[r2SCAN meta-GGA] Ga5Mg2 in I4/mmm, (100) facet, top layer MgGa, then MgGa and, on the other side, top layer 3 Ga, then MgGa: mean surface energy = 0.79 J/m², mean tensile surface stress averaged over directions = 1.1 N/m
[r2SCAN meta-GGA] ZrHfSbP in P6_3mc, (0001) facet, top layer half a plane of Sb, then Zr and, on the other side, top layer half a plane of Sb, then Hf: mean surface energy = 1.74 J/m², mean tensile surface stress averaged over directions = 2.9 N/m
[r2SCAN meta-GGA] InAu2Y3 in P4/mmm, (100) facet, top layer Au2In, then 3 Y and, on the other side, top layer 3 Y, then Au2In: mean surface energy = 1.34 J/m², mean tensile surface stress averaged over directions = 0.7 N/m
[r2SCAN meta-GGA] Mo7Nb in P4/mmm, (101) facet, top layer half a plane of Mo, then NbMo and, on the other side, top layer half a plane of Mo, then 2 Mo and 2 Mo: mean surface energy = 3.26 J/m², mean tensile surface stress averaged over directions = 1.9 N/m